PbZnS2 (Pmn21) by r²SCAN+rVV10 → m_e* 0.28 m0
GdGeO (No. 12) by HSE06 (remark: doubtful) → m_e* 0.64 m0
PtPN (P213) by optB86b-vdW → m_e* 0.51 m0
Sr4OSe3 (No. 166) by r2SCAN → m_e* 0.42 m0
CdIn4P4Se (No. 160) by WC → m_e* 0.04 m0
SrSc2TiO6 (P-3m1) by PBEsol → m_e* 2.10 m0
LiCaIrH6 (F-43m) by r2SCAN → m_e* 0.51 m0
magnesium hexafluorostannate (MgSnF6) (No. 225) by PBEsol → m_e* 0.61 m0
AgCd2InS4 (No. 121) by TASK → m_e* 0.21 m0
Pb2TeBr2 (No. 166) by vdW-DF3-opt2 → m_e* 0.22 m0
Hf3S4Se2 (No. 157) by r²SCAN+rVV10 → m_e* 0.57 m0
ScSeH (No. 187) by MS2 → m_e* 0.30 m0
SrPbWMoO8 (No. 82) by mBJ → m_e* 1.94 m0
CrIn2SbO8 (No. 65) by r²SCAN-L (remark: doubtful: the gap is so narrow that the bands may be inverted) → m_e* 1.04 m0
Li2CaCd2Te4 (No. 12) by PBEsol+D3 → m_e* 0.18 m0
InGa5P6 (No. 25) by r2SCAN (remark: doubtful) → m_e* 0.32 m0